Calculated properties

| formula | system | theory | remark | interatomic potential at 0.45 Å [eV] | interatomic potential at 0.5 Å [eV] |
|---|---|---|---|---|---|
| neutral Re atom interacting with a neutral Os atom in vacuum | lowest electronic state found, relative to the separate atoms | scalar-relativistic MP2 | not checked against measurements | 7505.9 | 5279.4 |